Crystal & Space group & System & Functional & Remark & Result \\
\hline
CoNiCu$_2$ & P$\bar{6}$m2, No. 187 & Zn$_{Co}$, 25% Zn substitution & DFT (r2SCAN) & - & density of states within about 0.4 eV of the Fermi level 0.727 states/eV per atom; spin polarisation near the Fermi level -47.35 %; net spin moment of the cell 6.807 μB; largest spin moment on one atom 1.925 μB \\
La$_4$Co$_2$Sn$_5$ & C2/m, No. 12 & - & DFT (r2SCAN) & - & density of states within about 0.4 eV of the Fermi level 0.703 states/eV per atom \\
Nb$_3$Mo$_3$SnGe & R3, No. 146 & neutral N$_{i}$, supercell of 32 atoms & HSEsol & - & density of states within about 0.4 eV of the Fermi level 0.335 states/eV per atom \\
HfAsP & P4/nmm & V substituting for Hf, 1 in 8 & DFT (r2SCAN) & - & density of states within about 0.4 eV of the Fermi level 0.307 states/eV per atom \\
Fe$_5$Co$_3$B$_4$ & Cm, No. 8 & Mn$_{Fe}$ (site 4 of 5), substitution level 1/15 & hybrid DFT (HSE06) & - & density of states within about 0.4 eV of the Fermi level 0.287 states/eV per atom; spin polarisation near the Fermi level -17.99 %; net spin moment of the cell 53.96 μB; largest spin moment on one atom 3.226 μB \\
Y$_2$Ru$_2$BSi$_2$ & C2/m, No. 12 & C$_{B}$, substitution level 1/4 & DFT (PBEsol) & - & density of states within about 0.4 eV of the Fermi level 0.437 states/eV per atom \\
ZrCoSi & P2$_1$/m, No. 11 & - & hybrid DFT (HSE06) & doubtful: the average over energy may be far from the value at the Fermi level itself, and can even change the other way & density of states within about 0.4 eV of the Fermi level 0.468 states/eV per atom \\
YSc2Al & P4/mmm & - & HISS & - & density of states within about 0.4 eV of the Fermi level 0.994 states/eV per atom \\
NbWCrN$_3$ & Cm, No. 8 & neutral V$_{Cr}$, supercell of 24 atoms & hybrid DFT (HSE06) & - & density of states within about 0.4 eV of the Fermi level 0.046 states/eV per atom; spin polarisation near the Fermi level 37.17 %; net spin moment of the cell 2.041 μB; largest spin moment on one atom 2.949 μB \\
SrRh2B2N & I4/mmm & neutral B-on-N antisite, 30-atom cell & hybrid DFT (HSE06) & - & density of states within about 0.4 eV of the Fermi level 0.211 states/eV per atom \\
ZrCo$_4$Ge$_6$ & I$\bar{4}$2m, No. 121 & - & r2SCAN+rVV10 & - & density of states within about 0.4 eV of the Fermi level 0.521 states/eV per atom \\
niobium monosulfide (NbS) & P$\bar{6}$m2, No. 187 & Fe$_{Nb}$, 5.56% Fe substitution & hybrid DFT (HSE06) & - & density of states within about 0.4 eV of the Fermi level 0.444 states/eV per atom \\
Co$_2$PdAl$_3$ & P4/mmm, No. 123 & neutral V$_{Pd}$, supercell of 24 atoms & DFT (PBEsol) & - & density of states within about 0.4 eV of the Fermi level 0.446 states/eV per atom \\
Nb5Te4 & I4/m & - & HISS & - & density of states within about 0.4 eV of the Fermi level 0.396 states/eV per atom \\
Ti$_4$Si$_2$CN & P$\bar{3}$m1, No. 164 & Ga$_{Si}$, substitution level 1/8 & r2SCAN+D3(BJ) & - & density of states within about 0.4 eV of the Fermi level 0.389 states/eV per atom \\
Ti$_7$Al$_6$ & R$\bar{3}$m, No. 166 & neutral V$_{Ti}$ (6-fold site), supercell of 52 atoms & hybrid DFT (HSE06) & - & density of states within about 0.4 eV of the Fermi level 0.494 states/eV per atom \\
La8RuIrPt2 & No. 10 & neutral Ru self-interstitial, 24-atom simulation cell & DFT (r2SCAN) & - & density of states within about 0.4 eV of the Fermi level 0.841 states/eV per atom \\
Co2PtNi2Al5 & P4mm & - & r2SCAN+rVV10 & - & density of states within about 0.4 eV of the Fermi level 0.450 states/eV per atom \\
Y$_5$Zn$_2$Bi & I4/mcm, No. 140 & Li$_{Zn}$, substitution level 1/8 & r2SCAN+SOC & - & density of states within about 0.4 eV of the Fermi level 0.826 states/eV per atom \\
CaF2-type platinum dialuminide & - & Mo$_{Pt}$, substitution level 1/16 & M06-SX & - & density of states within about 0.4 eV of the Fermi level 0.281 states/eV per atom \\
ScTiNi$_2$ & P4/mmm, No. 123 & Pt$_{Ni}$, 25% Pt substitution & hybrid DFT (HSE06) & - & density of states within about 0.4 eV of the Fermi level 0.537 states/eV per atom \\
tantalum diboride (TaB$_2$) & P$\bar{3}$m1, No. 164 & - & MS0 & - & density of states within about 0.4 eV of the Fermi level 0.327 states/eV per atom \\
LaAu4ZnAl2 & R-3m & neutral Al-on-Au antisite (4-fold site), 32-atom cell & hybrid DFT (HSE06) & - & density of states within about 0.4 eV of the Fermi level 0.332 states/eV per atom \\
PdCu4Sb & F-43m & neutral Sb-on-Cu antisite, 24-atom cell & DFT (PBEsol) & - & density of states within about 0.4 eV of the Fermi level 0.290 states/eV per atom \\
HfPd2Ag & P4/mmm & neutral Ag-on-Hf antisite, 32-atom cell & DFT (PBEsol) & - & density of states within about 0.4 eV of the Fermi level 0.337 states/eV per atom \\
Si$_4$C$_3$Ge & Pmn2$_1$, No. 31 & As$_{C}$ (site 1 of 3), substitution level 1/12 & DFT (r2SCAN) & - & density of states within about 0.4 eV of the Fermi level 0.127 states/eV per atom \\
HfTa$_2$AlC$_2$ & P6$_3$/mmc, No. 194 & - & DFT (PBEsol) & - & density of states within about 0.4 eV of the Fermi level 0.279 states/eV per atom \\
ordered Ta$_{0.25}$Nb$_{0.75}$S$_2$ & R$\bar{3}$m, No. 166 & - & r2SCAN+D3(BJ) & - & density of states within about 0.4 eV of the Fermi level 0.502 states/eV per atom; energy of mixing from TaS2 and NbS2 in the R-3m structure -2.421 meV/atom \\
Sr$_2$AgCu$_3$As$_4$ & C222, No. 21 & Li$_{Cu}$ (4-fold site), substitution level 1/9 & TASK & - & density of states within about 0.4 eV of the Fermi level 0.317 states/eV per atom \\
HfTa$_3$C$_2$ & P$\bar{3}$m1, No. 164 & - & hybrid DFT (HSE06) & - & density of states within about 0.4 eV of the Fermi level 0.350 states/eV per atom; shear modulus (Hill average) 165.7 GPa; Young's modulus (Hill average) 404.4 GPa; elastic constant C11 510.9 GPa; elastic constant C12 107.3 GPa; elastic constant C13 110.3 GPa \\
Pt3AgCu8 & Pmmm & - & r2SCAN+rVV10 & - & density of states within about 0.4 eV of the Fermi level 0.414 states/eV per atom \\
TiIr$_2$Cu & P4/mmm, No. 123 & neutral V$_{Ir}$, supercell of 32 atoms & DFT (r2SCAN) & - & density of states within about 0.4 eV of the Fermi level 0.676 states/eV per atom \\